An O atom (of a hydroxyl; neighbours Ga at 1.88 Å (which has 4 O), In at 2.18 Å (6 O); H at 0.969 Å; 0.97 Å from the defect) at interstitial H (charge +1; as a hydroxyl; nearest metals Ga at 2.4 Å, In at 2.6 Å, Zn at 2.7 Å, Ga at 2.9 Å and Zn at 3.4 Å) in amorphous InGaZnO4 of low density (5.24 g/cm³) (1 eV broadening, energy scale calibrated to ZnO's measured peak) was studied in r²SCAN with a full core hole (remark: not checked against measurements; a learned potential made the glass), where its X-ray absorption cross-section σ at O K-edge peak 1 of 3 equals 1.89 Mb, its maximum cross-section σ_max of O K-edge absorption peak 2 of 3 equals 0.84 Mb and its O K-edge absorption cross section at the 3rd of 3 peaks equals 0.54 Mb.